Calculated properties

the acidic hydrolysis of the SiC or SiCO cluster model Si(OH)₃-CH₂SiH₃ at its Si–C bond by H₃O⁺ in the aqueous phase (4 additional explicit water molecules, 1 M etchant, direct pathway without adduct formation) was studied in PBE0-D3(BJ)/SMD//B3LYP-D4 (remark: this method missed its lab check; the change with temperature is unreliable; probably too high, as the hydronium must stay beside the bond), where its log10 of the Eyring rate per bond in s⁻¹ (80 °C, 1 mol/L of etchant) equals -11.2 and its log10 of the Eyring rate per bond in s⁻¹ (160 °C, 1 mol/L of etchant) equals -8.6.
the combined attack of HF(aq) and H₃O⁺(aq) that cleaves the Si–N bond in silicon nitride modeled as the cluster Si(NH₂)₃-NHSiH₃ (with 3 extra water molecules treated explicitly, 1 mol L⁻¹ preassembled etchant, via an associative pathway) was studied in r2SCAN-D4/SMD//B3LYP-D4 (remark: this method missed its lab check; the change with temperature is unreliable; probably overstates the barrier, as another protonated group would leave first; another path, with a much lower barrier, may be taken instead; ωB97M-V's Si-N barriers are far below those from measured etch rates), where its log10 of the Eyring rate per bond in s⁻¹ (80 °C, 1 mol/L of preassociated etchant) equals 4.4.
Within PBE0-D3(BJ)/SMD//B3LYP-D4, the aqueous cleavage of the Si-Si bond of SiH(OSiH3)2-SiH3 (a cluster model of silicon's native oxide) by water (microsolvated by 3 additional waters, in pure water, associative channel) (remark: this method missed its lab check; the change with temperature is unreliable) is found to have a log10 of the Eyring rate per bond in s⁻¹ (80 °C, in pure water) of -3.2 and a log10 of the Eyring rate per bond in s⁻¹ (160 °C, in pure water) of -1.9.
the aqueous cleavage of the Si-N bond of SiF3-N(SiH3)2 (a cluster model of silicon nitride) by NH2O⁻ (3 further explicit waters, etchant at 1 mol/L, associative path) was studied in LC-ωPBE-D3(BJ)/SMD//B3LYP-D4 (remark: this method missed its lab check; the change with temperature is unreliable; rough, as its top isn't a saddle; ωB97M-V's Si-N barriers are far below those from measured etch rates), where its log10 of the Eyring rate per bond in s⁻¹ (80 °C, 1 mol/L of etchant) equals -29.5.
Within ωB97M-V/C-PCM//B3LYP-D4, the aqueous oxidation of the Si-Si bond of Si(OSiH3)2(SiH3)-SiH3 (a cluster model of silicon under its native oxide) by HO2⁻ (1 M etchant, +3 explicit H2O, multi-step oxidation) (remark: this method missed its lab check; the change with temperature is unreliable; rough, as its top isn't a saddle) is found to have a log10 of the Eyring rate per bond in s⁻¹ (80 °C, 1 mol/L of etchant) of 8.2.
SiGe oxide etching by acid hydrolysis with H₃O⁺(aq) (cluster Ge(OH)₂F-OSiH₃, Ge-O bond broken) (with 3 extra explicit water molecules and 1 M etchant, via an associative route) was studied in PBE0-D3(BJ)/SMD//B3LYP-D4 (remark: this method missed its lab check; the change with temperature is unreliable; probably too high, as the hydronium must stay beside the bond), where its log10 of the Eyring rate per bond in s⁻¹ (80 °C, 1 mol/L of etchant) equals 3.5 and its log10 of the Eyring rate per bond in s⁻¹ (160 °C, 1 mol/L of etchant) equals 3.3.
Within ωB97M-V/C-PCM//B3LYP-D4, the reaction of the HF₂⁻ anion with GeF₃–SnH₃ (model compound for GeSn) that cleaves the Ge–Sn linkage in water (with 3 extra explicit water molecules and 1 M etchant, via an associative route) (remark: this method missed its lab check; the change with temperature is unreliable; B3LYP-D4 and ωB97M-V disagree, so the saddle may be misplaced) is found to have a log10 of the Eyring rate per bond in s⁻¹ (80 °C, 1 mol/L of etchant) of -3.7.
Within ωB97M-V/C-PCM//B3LYP-D4, H₃O⁺-assisted hydrolysis of InCl₂(H₂O)–SbH₂ (a cluster mimicking InSb) at the In–Sb bond in water (with 3 extra water molecules treated explicitly, 1 mol L⁻¹ etchant, via hydrolysis) (remark: this method missed its lab check; the change with temperature is unreliable; the metal has fewer neighbors than in many solids, so may react far more easily than its film; the metal may hold too few waters; ωB97M-V's barriers on metals are below measured ones) is found to have a log10 of the Eyring rate per bond in s⁻¹ (80 °C, 1 mol/L of etchant) of -7.4 and a log10 of the Eyring rate per bond in s⁻¹ (160 °C, 1 mol/L of etchant) of -5.5.